Computed values

PBEsol on HSE06 geometries predicts that a substitutional Cr impurity at the Al site (Cr<sub>Al</sub>) in alpha-Al<sub>2</sub>O<sub>3</sub> (charge 0, spin 3/2, about C3 symmetry, nucleus: Al with 6 O at 1.84 to 1.98 Å, 3.26 Å from the atom with the most spin, mean of 3 alike) has a ²⁷Al nuclear quadrupole coupling constant (NQCC) of 2.08 MHz and a Voronoi atomic spin population ρ of 0.003 electrons.